Pb3Se2Te(0 1 0) surface (space group P2_1/m, #11), 6.6 Å thin film by PBEsol -> electron affinity 4.1 eV
Sb2Se3 (space group Pnma, #62), free-standing 2D crystal, 1 ML by PBEsol+D3(BJ) -> electron affinity 4.5 eV [measured: Sb2Se3 (Pnma): electron affinity = 4.15 eV]
MgPb2SeTe2(1 1 0) surface (space group I4mm, #107), 9.4 Å thin film by r2SCAN -> electron affinity 3.6 eV
2H-SeZn(10-10) surface, 13.8 Å thin film by PBEsol -> electron affinity 4.0 eV [measured: SeZn (F-43m): electron affinity = 4.09 eV (approximate value)]
AsGaInN(11-20) surface (space group R3m, #160), 3.7 Å thin film by PBE -> electron affinity 4.0 eV
wurtzite-derived N2SiZn(1 0 0) surface, 5.2 Å thin film by r2SCAN -> electron affinity 3.0 eV
MgO2Zn(0 0 1) surface (space group I4_1/amd, #141), 6.4 Å thin film by PBEsol -> electron affinity 3.2 eV
Janus SnSSe (space group P3m1), sheet, 1 layer by LDA (remark: doubtful) -> electron affinity 5.9 eV
Al2MgS4 (space group R-3m, #166), free-standing 2D crystal, 2-layer-thick film by PBE+D3(BJ) -> electron affinity 3.2 eV
YScInN3 (space group I4mm), (110) surface, 4.7 Å film by PBEsol -> electron affinity 3.0 eV
BeS2SeZn2(11-20) surface (space group P3m1, #156), 3.7 Å thin film by HSE06@PBE -> electron affinity 2.7 eV
O2Si, (0001) surface slab, ~13 Å thick, outermost O replaced by S by LDA -> electron affinity 4.3 eV
GeSi2N4 (space group P21/m), (010) surface, 4.4 Å film by PBEsol -> electron affinity 5.3 eV
Cs2TiCl3Br3 (space group R3m), (11-20) surface, 14.8 Å film by PBEsol -> electron affinity 4.8 eV
GeTe, free-standing 2D crystal by PBEsol -> electron affinity 3.4 eV
Si(0 0 1) surface (space group C2/m, #12), slab thickness 11.0 Å, H-passivated by PBEsol -> electron affinity 4.0 eV
Ge3N4, (0001) surface slab, ~8 Å thick, outermost N replaced by P by PBE0@PBE -> electron affinity 4.2 eV
Au2O3(0 1 0) surface (space group Fdd2, #43), 9.6 Å thin film by PBEsol -> electron affinity 6.3 eV
BN (space group F-43m), (110) surface, 16.7 Å film by LDA -> electron affinity 4.5 eV [measured: BN (cubic, F-43m): electron affinity = -0.3 eV]
TiGeO4 (space group Cmmm), (010) surface, 9.8 Å film by vdW-DF2 -> electron affinity 7.1 eV
CGeSi2(1 0 0) surface (space group Pmn2_1, #31), 8.1 Å thin film by PBEsol -> electron affinity 4.7 eV
zircon-type BNbO4(1 1 0) surface, 8.7 Å thin film by r2SCAN -> electron affinity 5.0 eV
CdMgS2, (11-20) surface slab, slab thickness ca. 8 Å, Miller indices {110} in the underlying cubic lattice, Te substitution at the outermost S positions by PBEsol -> electron affinity 3.7 eV
AsIn2P(11-20) surface (space group P3m1, #156), 8.4 Å thin film by optB88-vdW -> electron affinity 4.1 eV